DFT results

## FrKH2 (space group #166)
r²SCAN+rVV10 results
CBM effective mass: 0.47 m_e

## rock-salt SrO
DFT (r2SCAN) results
CBM effective mass: 0.52 m_e
experimental value: electron mass = 0.77 m_e (polaron, Hall mobility)